1. RbCrS₂ in R3m, +2% biaxial strain in the (10-10) plane, other dimensions held: PBEsol0 (remark: doubtful: the step to a band edge, which was taken from another method's bands, may not hold here) calculated VBM–CBM gap 2.99 eV